In3AlCl6 (space group Cmc21), (110) surface by r2SCAN+rVV10 -> IP 5.87 eV
In2Ti2O7 (space group C2/m) by r2SCANh -> atomic volume 13.6 Å³/atom